DFT results

4H-SiC, nitrogen substitutional on carbon paired with a fluorine substitutional on carbon, minimum-energy configuration at every charge state | HSE06 (remark: it may have changed its form; not checked against measurements) | ΔE_form (-1% strain, uniaxial stress ∥ [100], q = -1, EF at VBM, most stable orientation): -216 meV